DFT results

O2 on the bare nickel (111) surface, not dissociated, surface concentration 1.20E14 cm-2 by RPBE (remark: at best metastable, as a reacted form is lower in r2SCAN+rVV10) -> shortest O(adsorbate)-Ni(surface) bond length 1.84 Å
bare ruthenium(0001), (cyclopentadienyl)tris(dimethylamido)hafnium adsorbed on a full inhibitor layer of 3-hexyne (bound by hexyne → C6H9* + ½ H2; 3.2 per nm²), less one molecule per cell,, slab cell with a surface area of 1.57 nm² by transition-state theory on optB88-vdW//r²SCAN+rVV10 (remark: not checked against measurements; with estimated vibrations) -> Arrhenius desorption activation energy of the intact molecule at 250 °C 0.82 eV, common logarithm of k_des in s⁻¹ for the molecularly adsorbed species leaving intact at 150 °C 9.4, common logarithm of k_des in s⁻¹ for the molecularly adsorbed species leaving intact at 250 °C 11.2, common logarithm of k_des in s⁻¹ for the molecularly adsorbed species leaving intact at 350 °C 12.5
dissociation of adsorbed NH3 into adsorbed NH2 and H on Mo(110) with 1.7 preadsorbed Cp ligands per nm², lateral cell area: 1.75 nm² by optB88-vdW//rev-vdW-DF2 (remark: not checked against measurements) -> ΔrE for separately adsorbed species -0.90 eV
Si-O scission by HF(aq) in Si(OH)3-OZr(OH)3 (Zr silicate cluster), associative pathway, 3 additional explicit waters, etchant concentration 1 mol/L by ωB97M-V/SMD//B3LYP-D4 (remark: this method missed its lab check; the change with temperature is unreliable; the metal has fewer neighbors than in many solids, so may react far more easily than its film; the metal may hold too few waters; forms with a further bridge, which can be much lower, were left out) -> maximum Gibbs energy rise from the reactants or any minimum to a later transition state at 80 °C 66.2 kJ mol⁻¹, common logarithm of the transition-state theory (TST) rate per bond per second in 1 molar etchant at 80 °C 3.1
amorphous InGaZnO4 generated with a cooling rate of 270 K/ps, O atom (bonded to 3 In and 1 Ga; 3.49 Å from the defect) at an O vacancy holding one H (charge -1; as H on metal; the missing O was bonded to 1 In, 1 Ga and 1 Zn; nearest metals Zn at 1.6 Å, In at 2.0 Å, Ga at 2.5 Å, Zn at 3.1 Å and Zn at 3.5 Å) by HSE06 on r²SCAN geometries (remark: such values missed their lab check; a learned potential made the glass; it may ionize in a larger cell; metals trap two of the electrons, and in HSE06 such forms are almost never as stable as charge +1; includes a lasting rearrangement of the glass) -> ¹⁷O NMR quadrupolar coupling parameter C_Q 3.56 MHz
4-layer WS2 with AbA BcB CbC BcB stacking, stacking order: bottom → top, anions: uppercase by LDA (remark: not checked against measurements) -> van der Waals gap between the facing atomic planes of layers 1 and 2 from the bottom 2.939 Å, van der Waals gap between the facing atomic planes of layers 2 and 3 from the bottom 2.948 Å, van der Waals gap between the facing atomic planes of layers 3 and 4 from the bottom 2.946 Å
monoclinic AuAl [No. 11] by TASK (remark: not checked against measurements) -> specific Sharvin conductance, (111) plane 0.542 ×10¹⁵ S/m², orientation-averaged ballistic conductance per unit area 0.548 ×10¹⁵ S/m²
isolated system of one neutral lutetium atom and one neutral hafnium atom, lowest of the calculated electronic states by scalar-relativistic r²SCAN -> energy separation of the two lowest-lying electronic configurations found at an internuclear distance of 0.4 Å 0.47 eV, energy separation of the two lowest-lying electronic configurations found at an internuclear distance of 0.45 Å 0.56 eV, energy separation of the two lowest-lying electronic configurations found at an internuclear distance of 0.5 Å 0.27 eV, energy separation of the two lowest-lying electronic configurations found at an internuclear distance of 0.7 Å 0.73 eV, energy separation of the two lowest-lying electronic configurations found at an internuclear distance of 0.8 Å 0.71 eV, energy separation of the two lowest-lying electronic configurations found at an internuclear distance of 0.9 Å 0.34 eV